c-BP, Sb replacing B
functional: DD-RSH-CAM
transition level above valence band (+2/+1): 1.07 eV
transition level below conduction band (+2/+1): 0.89 eV
transition level above valence band (+1/0): 1.48 eV
transition level below conduction band (+1/0): 0.47 eV

zinc-blende ZnSe, Ni replacing Zn
functional: r2SCAN with HSE06 band edges
remark: less sure for a partly filled d or f shell; the host's gap may be too narrow; this method missed its lab check
transition level above valence band (+1/0): 0.27 eV
transition level below conduction band (+1/0): 2.15 eV
transition level above valence band (0/-1): 1.84 eV
transition level below conduction band (0/-1): 0.58 eV
lab value: ZnSe (F-43m): defect level above the valence band = 0.16 eV (for Ni, single donor (0/+)), defect level above the valence band = 0.15 eV (for Ni, donor (0/+), substitutional on cation site), defect level above the valence band = 1.85 eV (for Ni, acceptor (-/0), substitutional on cation site)

wurtzite ZnO, N at an interstitial site, net spin 0 μB at charge +3 and 1 μB at charge +2
functional: DD-r2SCAN
remark: the same atoms are lower as another defect; one charge is never the lowest (negative U)
transition level above valence band (+3/+2): 0.98 eV
transition level below conduction band (+3/+2): 2.37 eV

3C-SiC in F-43m, Bi replacing C
functional: r2SCAN with HSE06 band edges
remark: spin-orbit coupling matters here, and is left out; this method missed its lab check
transition level above valence band (+2/+1): 0.34 eV
transition level below conduction band (+2/+1): 1.89 eV

O interstitial defect in a low-density amorphous InGaZnO4 network (5.24 g cm⁻³), at a site where it rests at charge 0 as a peroxide ion, with O bonded to Ga at 1.89 Å, Zn at 2.11 Å, and O bonded to Ga at 1.93 Å, Zn at 2.18 Å
functional: r2SCAN
remark: a learned potential made the glass; not checked against measurements, and a related check on crystals missed; one site in one model
transition level above valence band (0/-2): 0.39 eV

freestanding GaTe monolayer with one Te atom replaced by CH
functional: dielectric-dependent range-separated hybrid r2SCAN
remark: the defect holds the carrier little better than the perfect sheet does; a charge is only barely stable; such values missed their lab check
transition level above valence band (+1/0): 0.19 eV
transition level below conduction band (+1/0): 2.65 eV
transition level relative to the vacuum level (+1/0): -5.90 eV

beta-Ga2O3 in C2/m, Ca on Ga's site, in its lowest form at each charge
functional: DD-r2SCAN
remark: not checked against measurements
transition level above valence band (0/-1): 1.53 eV
pressure coefficient of the transition level's height above the valence band (0/-1): -5 meV/GPa
pressure coefficient of the transition level's depth below the conduction band (0/-1): 50 meV/GPa

monoclinic HfO2, Se replacing O, on the O site with 4 Hf neighbours at a mean 2.20 Å, net spin 0 μB at charge +4 and 1 μB at charge +3, in a metastable form at charge +3
functional: HISS
remark: it has rearranged away from the named sites; one charge is never the lowest (negative U); an unsure charge correction; this method missed its lab check
transition level above valence band (+4/+3): 3.23 eV
transition level below conduction band (+4/+3): 3.35 eV